Simulation summary

Crystal	Space group	Functional	Result
CoRuCuAl2	P4mm	SCAN+rVV10	electronic density of states near the Fermi level (within about 0.2 eV) 0.655 states/eV per atom
Co2AgCu2In	P-6m2, hexagonal	r2SCAN	electronic density of states near the Fermi level (within about 0.2 eV) 1.102 states/eV per atom; spin polarization near the Fermi level -65.71 %; largest local magnetic moment (spin contribution) 1.801 μB